DFT results

| crystal | case | method | remark | result |
|---|---|---|---|---|
| cubic gallium arsenide | defect pair of a C atom occupying an As lattice site and a Li interstitial, charge 0, C3v symmetry, local vibrational mode: the highest of 4, mainly a stretch of Ga-C | RPBE at r2SCAN's lattice | - | harmonic vibrational frequency (64-site supercell, single k-point) 526 cm-1 |
| zinc-blende silicon carbide | defect pair of a B atom occupying a Si lattice site and a H interstitial, 3C polytype, charge 0, C3v symmetry, local vibrational mode: the 2nd highest of 2, in a phonon gap | RPBE at r2SCAN's lattice | its lab check passed, but had no case like this | harmonic frequency ω 658 cm-1 |
| Q³ α-cristobalite SiO2(101) surface (4.9 SiOH nm⁻²) | band of the antisymmetric C-H stretch of CH3 bonded to N (the higher in wavenumber of 2 such; 5 modes per cell) at the reacting site before the step O-Mo(NMe2)3* → O-MoH(NMe2)2* + MeN=CH2 (earlier: Mo(NMe2)4 binds at O-H and loses NMe2 as HNMe2), 1.6 nm² cell | DFT-PBEsol | such values missed their lab check in r2SCAN+rVV10 | ω_harm (intensity-weighted mean) 3033 cm-1 |
| uncovered InP(110) | band of the antisymmetric Mo-O stretch of O bonded to In and Mo (one mode per cell) at the reacting site after the step MoO2Cl2 → MoO2Cl* + Cl*, 1.5 nm² cell | DFT-PBEsol | the product may have lower forms | harmonic frequency ω 863 cm-1 |
| bare iridium (111) substrate | band of the C-H stretch of CH3 bonded to N (the lower in wavenumber of 2 such; 2 modes per cell) at the reacting site after the step SiMe3* → SiMe2* + Me* (earlier: SiMe3(NMe2) dissociates at its bond to NMe2), 1.0 nm² cell | DFT-PBEsol | such values missed their lab check in r2SCAN+rVV10; the product may have lower forms | ω_harm (intensity-weighted mean) 2690 cm-1 |
| β-Si3N4(0001) with NH2 and NH coverages of 6.0 and 6.0 nm⁻² | band of the wag of BH2 bonded to B and N (the lower in wavenumber of 2 such; 2 modes per cell) at the reacting site after the step N-H* + B2H6 → N-B2H5* + H2, 1.5 nm² cell | rev-vdW-DF2 | such values missed their lab check in r2SCAN+rVV10; the product may have lower forms | ω_harm (intensity-weighted mean) 960 cm-1 |
| bare copper (100) substrate | band of the symmetric Cu-N stretch of N bonded to two C and two Cu (mixed with the motion of the slab's own bonds; one mode per cell) at the reacting site after the step SiMe3(NMe2) → SiMe3* + NMe2*, 1.0 nm² cell | r2SCAN+rVV10 | such values missed their lab check in r2SCAN+rVV10; the product may have lower forms | harmonic frequency ω 305 cm-1; vibrational wavenumber in the harmonic approximation with hydrogen exchanged for deuterium 281 cm-1 |
| A-type lanthanum oxide | defect pair of a H interstitial and an O self-interstitial, charge +1, at a 6-fold site of O, C1 symmetry, local vibrational mode: the highest of 4, mainly a stretch of O-H | HSE06 at r2SCAN's lattice | - | harmonic frequency ω 3621 cm-1 |
| amorphous InGaZnO4 with 6.9 OH per nm² | band of the rock of CH3 bonded to N (the 3rd highest in wavenumber of 4 such; one mode per cell) at the reacting site before the step O-H* + O-SiMe2(NMe2)* → (O)2SiMe2* + HNMe2 (earlier: SiMe2(NMe2)2 binds at O-H and loses NMe2 as HNMe2), 1.2 nm² cell | DFT-PBEsol | such values missed their lab check in r2SCAN+rVV10; one small patch, and a learned potential made the glass | harmonic frequency ω 1074 cm-1 |
| hydroxylated α-Al2O3(0001) surface with 15.3 bridging OH groups per nm² | band of the O-H stretch of hydrogen-bonded OH bonded to two Al (the lower in wavenumber of 2 such; 3 modes per cell) at the reacting site before the step O-SiMe3* + ZnEt2 → O-ZnEt* + SiMe3Et (earlier: SiMe3(NMe2) binds at O-H and loses NMe2 as HNMe2), 1.4 nm² cell | DFT-PBEsol | such values missed their lab check in r2SCAN+rVV10 | ω_harm (intensity-weighted mean) 3408 cm-1 |
| Ru(0001) covered by a quarter monolayer of hcp-hollow O in a (2×2) structure | band of the torsion of CH3 bonded to C (mixed with the motion of the slab's own bonds; one mode per cell) at the reacting site after the step ZnEt2 → ZnEt* + Et*, 1.0 nm² cell | DFT-PBEsol | such values missed their lab check in r2SCAN+rVV10; the product may have lower forms | harmonic frequency ω 331 cm-1 |
| wurtzite gallium nitride | defect pair of a B atom occupying a Ga lattice site and a P atom occupying a N lattice site, charge 0, Cs symmetry, local vibrational mode: the 2nd highest of 7 | RPBE at r2SCAN's lattice | may lie within the host's longitudinal optical band | harmonic frequency ω 761 cm-1 |